At the DFT (PBEsol) level, BiSbSiO5 (Cm) (remark: doubtful) shows a reciprocal of the direction-averaged inverse hole effective mass of 3.201 m_e. At the MACE-MPA-0 (machine-learned potential) level, cubic perovskite BaCrO3 (remark: not the ground state) shows a volume of 13 Å³ per atom. At the DFT (PBEsol) level, GaAlP2 (P-4m2) (+1.5% uniaxial strain along [100]) shows a lattice constant c of 5.412 Å, a crystallographic density D_x of 3.222 g cm⁻³, a mean NN distance of 2.363 Å, a minimum first-shell distance around Al of 2.364 Å, a distance from aluminum to the furthest atom in its first coordination sphere of 2.374 Å and a mean lateral strain ε_lat of -0.374 %. According to HSE06 hybrid DFT, Nb5Cr (P4/mmm, #123) has an incompressibility of 190 GPa. According to r2SCAN+rVV10, Tl4CuAg3S4 (I-42m, #121) has a volume of 22 Å³ per atom. According to HSE06 hybrid DFT, Ti3WCN (Imm2) has an electronic density of states near the Fermi level (within about 0.2 eV) of 0.285 states/eV per atom. According to r2SCAN meta-GGA, AlYSn2 (I4/mmm) (remark: without LO-TO splitting) has a highest Γ-point phonon frequency of 225 cm-1. At the HSE06 hybrid DFT level, SrTe (P63/mmc) (at 6 GPa) shows a unit cell dimension a of 4.430 Å, a lattice constant c of 7.822 Å, a crystallographic density D_x of 5.377 g cm⁻³, a mean NN distance of 3.219 Å, a minimum first-shell distance around Te of 3.219 Å and a distance from tellurium to the furthest atom in its first coordination sphere of 3.219 Å. Experimentally, SrTe (rock-salt, Fm-3m) at ambient pressure has a density of 4.83 g/cm³.